| crystal | space group | functional | result |
|---|---|---|---|
| Mg4CuAu3 | R-3m, #166 | r2SCAN | partial DOS of Cu 3d states at EF per eV and Cu atom 0.055; partial DOS of Au 5d states at EF per eV and Au atom 0.046 |
| Ca2Ir2Ge2C | C2/m, #12 | r2SCAN | partial DOS of Ca 3d states at EF per eV and Ca atom 0.35; partial DOS of Ir 5d states at EF per eV and Ir atom 0.48; partial DOS of Ge 4s states at EF per eV and Ge atom 0.029; partial DOS of Ge 4p states at EF per eV and Ge atom 0.36; partial DOS of C 2p states at EF per eV and C atom 0.25 |
| MgNiPt2 | I4/mmm, #139 | r2SCAN | partial DOS of Ni 3d states at EF per eV and Ni atom 1.20; partial DOS of Pt 5d states at EF per eV and Pt atom 0.39 |
| Sc3Mg2Zn2 | C2/m | r2SCAN | partial DOS of Sc 3d states at EF per eV and Sc atom 1.49; partial DOS of Zn 3d states at EF per eV and Zn atom 0.014 |
| Cr5Se8 | C2/m, #12 | r2SCAN | partial DOS of Cr 3d states at EF per eV and Cr atom 0.14; partial DOS of Se 4p states at EF per eV and Se atom 0.22 |
| Ca12MgPd5 | Immm, #71 | r2SCAN | partial DOS of Ca 3d states at EF per eV and Ca atom 0.54; partial DOS of Pd 4d states at EF per eV and Pd atom 0.15 |
| CsYAuTe3 | Cmcm, #63 | r2SCAN+rVV10 | partial DOS of Y 4d states at EF per eV and Y atom 0.14; partial DOS of Au 5d states at EF per eV and Au atom 0.34; partial DOS of Te 5s states at EF per eV and Te atom 0.004; partial DOS of Te 5p states at EF per eV and Te atom 0.67 |
| Zr2CuAs | P2_1/m, #11 | r2SCAN | partial DOS of Zr 4d states at EF per eV and Zr atom 1.07; partial DOS of Cu 3d states at EF per eV and Cu atom 0.18; partial DOS of As 4s states at EF per eV and As atom 0.010; partial DOS of As 4p states at EF per eV and As atom 0.073 |
| SmNiIn | P-62m, #189 | r2SCAN | partial DOS of Sm 5d states at EF per eV and Sm atom 1.07; partial DOS of Ni 3d states at EF per eV and Ni atom 0.60; partial DOS of In 5s states at EF per eV and In atom 0.037; partial DOS of In 5p states at EF per eV and In atom 0.87 |
| Ag2AuZn | I4/mmm, #139 | r2SCAN | partial DOS of Ag 4d states at EF per eV and Ag atom 0.042; partial DOS of Au 5d states at EF per eV and Au atom 0.068; partial DOS of Zn 3d states at EF per eV and Zn atom 0.006 |
| CrNiRhIr | Pmm2, #25 | r2SCAN | partial DOS of Cr 3d states at EF per eV and Cr atom 0.91; partial DOS of Ni 3d states at EF per eV and Ni atom 1.10; partial DOS of Rh 4d states at EF per eV and Rh atom 0.82; partial DOS of Ir 5d states at EF per eV and Ir atom 0.65 |
| BaMo3Se3 | P6_3/m, #176 | r2SCAN | partial DOS of Ba 5d states at EF per eV and Ba atom 0.36; partial DOS of Mo 4d states at EF per eV and Mo atom 0.59; partial DOS of Se 4p states at EF per eV and Se atom 0.037 |
| Sc2TiSnC | P4/mmm, #123 | r2SCAN | partial DOS of Sc 3d states at EF per eV and Sc atom 0.63; partial DOS of Ti 3d states at EF per eV and Ti atom 0.96; partial DOS of Sn 5s states at EF per eV and Sn atom 0.007; partial DOS of Sn 5p states at EF per eV and Sn atom 0.053; partial DOS of C 2p states at EF per eV and C atom 0.059 |
| Mg5Pd | Cmmm, #65 | r2SCAN | partial DOS of Pd 4d states at EF per eV and Pd atom 0.090 |
| VW2 | I4/mmm, #139 | r2SCAN | partial DOS of V 3d states at EF per eV and V atom 0.42; partial DOS of W 5d states at EF per eV and W atom 0.29 |
| MoPd6Cu | P4/mmm, #123 | r2SCAN | partial DOS of Mo 4d states at EF per eV and Mo atom 0.94; partial DOS of Pd 4d states at EF per eV and Pd atom 0.43; partial DOS of Cu 3d states at EF per eV and Cu atom 0.25 |
| Sr2Cu4Ga3Al | P-4m2, #115 | r2SCAN | partial DOS of Sr 4d states at EF per eV and Sr atom 0.57; partial DOS of Cu 3d states at EF per eV and Cu atom 0.12; partial DOS of Ga 4s states at EF per eV and Ga atom 0.050; partial DOS of Ga 4p states at EF per eV and Ga atom 0.67; partial DOS of Al 3p states at EF per eV and Al atom 0.51 |
| Pd8Au2Te | Immm, #71 | r2SCAN | partial DOS of Pd 4d states at EF per eV and Pd atom 0.40; partial DOS of Au 5d states at EF per eV and Au atom 0.19; partial DOS of Te 5s states at EF per eV and Te atom 0.072; partial DOS of Te 5p states at EF per eV and Te atom 0.46 |
| LaMn6Ge6 | Immm, #71 | r2SCAN | partial DOS of La 5d states at EF per eV and La atom 0.37; partial DOS of La 4f states at EF per eV and La atom 0.066; partial DOS of Mn 3d states at EF per eV and Mn atom 0.42; partial DOS of Ge 4s states at EF per eV and Ge atom 0.030; partial DOS of Ge 4p states at EF per eV and Ge atom 0.18 |
| CeIrI | P-3m1, #164 | r2SCAN+rVV10 | partial DOS of Ce 5d states at EF per eV and Ce atom 0.10; partial DOS of Ce 4f states at EF per eV and Ce atom 0.80; partial DOS of Ir 5d states at EF per eV and Ir atom 0.15; partial DOS of I 5p states at EF per eV and I atom 0.026 |
| Bi3Te | Pmmn, #59 | r2SCAN+rVV10 | partial DOS of Bi 6s states at EF per eV and Bi atom 0.043; partial DOS of Bi 6p states at EF per eV and Bi atom 0.73; partial DOS of Te 5s states at EF per eV and Te atom 0.079; partial DOS of Te 5p states at EF per eV and Te atom 0.24 |
| Ni2Ta9Se6 | P-62m, #189 | r2SCAN | partial DOS of Ni 3d states at EF per eV and Ni atom 0.58; partial DOS of Ta 5d states at EF per eV and Ta atom 0.51; partial DOS of Se 4p states at EF per eV and Se atom 0.065 |
| CrNbSe4 | P-6m2 | r2SCAN+rVV10 | partial DOS of Cr 3d states at EF per eV and Cr atom 0.73; partial DOS of Nb 4d states at EF per eV and Nb atom 0.21; partial DOS of Se 4p states at EF per eV and Se atom 0.19 |
| Mn3FeIr4 | Pmmm, #47 | r2SCAN | partial DOS of Mn 3d states at EF per eV and Mn atom 0.36; partial DOS of Fe 3d states at EF per eV and Fe atom 0.55; partial DOS of Ir 5d states at EF per eV and Ir atom 0.81 |
| KNiUTe3 | Cmcm | r2SCAN+rVV10 | partial DOS of Ni 3d states at EF per eV and Ni atom 0.60; partial DOS of U 6d states at EF per eV and U atom 0.11; partial DOS of U 5f states at EF per eV and U atom 0.74; partial DOS of Te 5s states at EF per eV and Te atom 0.003; partial DOS of Te 5p states at EF per eV and Te atom 0.11 |
| Ca2Pt4Al3Sn | P-4m2, #115 | r2SCAN | partial DOS of Ca 3d states at EF per eV and Ca atom 0.34; partial DOS of Pt 5d states at EF per eV and Pt atom 0.30; partial DOS of Al 3p states at EF per eV and Al atom 0.39; partial DOS of Sn 5s states at EF per eV and Sn atom 0.037; partial DOS of Sn 5p states at EF per eV and Sn atom 0.58 |
| Ti3P-type Ta3Ge | - | r2SCAN | partial DOS of Ta 5d states at EF per eV and Ta atom 0.56; partial DOS of Ge 4s states at EF per eV and Ge atom 0.007; partial DOS of Ge 4p states at EF per eV and Ge atom 0.063 |
| NpSi | Cmcm, #63 | r2SCAN | partial DOS of Np 6d states at EF per eV and Np atom 0.62; partial DOS of Np 5f states at EF per eV and Np atom 0.49; partial DOS of Si 3p states at EF per eV and Si atom 0.20 |
| La2Pt3AuGa4 | P-4m2, #115 | r2SCAN | partial DOS of La 5d states at EF per eV and La atom 0.92; partial DOS of La 4f states at EF per eV and La atom 0.096; partial DOS of Pt 5d states at EF per eV and Pt atom 0.28; partial DOS of Au 5d states at EF per eV and Au atom 0.13; partial DOS of Ga 4s states at EF per eV and Ga atom 0.059; partial DOS of Ga 4p states at EF per eV and Ga atom 0.55 |
| FeNi9Pt2 | P4/mmm, #123 | r2SCAN | partial DOS of Fe 3d states at EF per eV and Fe atom 0.25; partial DOS of Ni 3d states at EF per eV and Ni atom 0.99; partial DOS of Pt 5d states at EF per eV and Pt atom 0.48 |
| Y12Fe6Ge | Im-3, #204 | r2SCAN | partial DOS of Y 4d states at EF per eV and Y atom 0.83; partial DOS of Fe 3d states at EF per eV and Fe atom 0.64; partial DOS of Ge 4s states at EF per eV and Ge atom 0.016; partial DOS of Ge 4p states at EF per eV and Ge atom 0.30 |
| Nb2Pd9Bi | P4/mmm | r2SCAN | partial DOS of Nb 4d states at EF per eV and Nb atom 1.24; partial DOS of Pd 4d states at EF per eV and Pd atom 0.29; partial DOS of Bi 6s states at EF per eV and Bi atom 0.052; partial DOS of Bi 6p states at EF per eV and Bi atom 1.06 |